DFT results

Task: estimate the r2SCAN meta-GGA result for AuRhMg5 (P4/mmm).
Answer: K0 68 GPa

Q: What does r2SCAN meta-GGA give for RbHB2P2O9 (P21/c)?
A: The K0 is 37 GPa.

Q: What does r2SCAN meta-GGA give for Ti4AuN2S (P-6m2)?
A: The K0 is 190 GPa.

Q: What does r2SCAN meta-GGA give for Ni8Al (I4/mmm)?
A: The K0 is 211 GPa.

Task: estimate the r2SCAN meta-GGA result for Ba3NiZn3 (C2/m).
Answer: K0 23 GPa

Task: estimate the r2SCAN meta-GGA result for AgYbSb (Pnma).
Answer: K0 61 GPa

Task: estimate the r2SCAN meta-GGA result for Er3Si3O10F (P21/c).
Answer: K0 139 GPa

Task: estimate the r²SCAN+U result for CaUP2O8 (Pnma).
Answer: K0 127 GPa

Task: estimate the r2SCAN meta-GGA result for Mg4V2O9 (P-3c1).
Answer: K0 169 GPa

Q: What does r²SCAN+rVV10 give for C15H9BrCl2O (P-1)?
A: The K0 is 14 GPa.

Q: What does r2SCAN meta-GGA give for ZnZr5Sb3 (P63/mcm)?
A: The K0 is 122 GPa.

Task: estimate the r2SCAN meta-GGA result for HfNbC (Pmn21).
Answer: K0 208 GPa

Q: What does r2SCAN meta-GGA give for BaAg5Al7 (Imm2)?
A: The K0 is 79 GPa.

Q: What does r2SCAN meta-GGA give for Ir4NiLa2Si3 (P-4m2)?
A: The K0 is 176 GPa.

Q: What does r2SCAN meta-GGA give for ordered Sr0.25Ca0.75Ag (Pmm2)?
A: The K0 is 36 GPa.

Q: What does r²SCAN+rVV10 give for ordered Rb1.5K0.5AgSb (Pm)?
A: The K0 is 19 GPa.